Calculated properties

Ba4NiP (space group P2/m, monoclinic) was studied in DFT-r2SCAN, where its average Ni-site bond length (6 nearest neighbors) equals 3.131 angstrom.
In3Ga4PAs6 (space group Cm, monoclinic) was studied in DFT-PBEsol, where its E_f equals -0.25 eV atom⁻¹.
Pb2Mg2SSe3 (space group P3m1, trigonal) (on the lattice of Pb2Cd2SSe3) was studied in DFT-HSE06, where its nearest-neighbor distance averaged over all atoms equals 2.684 angstrom and its average Mg-site bond length (4 nearest neighbors) equals 2.607 angstrom.
InB3N3P (space group Amm2, orthorhombic) was studied in DFT-PBEsol, where its k (589 nm) equals 1.627, its refractive index at a wavelength of 193 nm equals 1.316 and its k (193 nm) equals 1.372.
ScInTa2O8 (space group P2, monoclinic) was studied in DD-PBE0, where its calculated energy gap equals 5.52 eV.
Within DFT (LDA), ordered Mg0.5Cd0.5Se (space group P3m1, trigonal) (on the lattice of MgZnSe2) is found to have a calculated smallest valence-to-conduction band gap at the same k-point of 1.510 eV.
BaNiCl6 (space group R-3m, rhombohedral) (at 2 GPa) was studied in BEEF-vdW, where its volume equals 24.3 Å^3/atom.
Within HSEsol, ordered GeTe0.5S1.5 (space group C2, monoclinic) (+0.5% uniaxial strain along [010]) is found to have a calculated smallest valence-to-conduction band gap at the same k-point of 2.689 eV and a median optical excitation energy of 5.966 eV.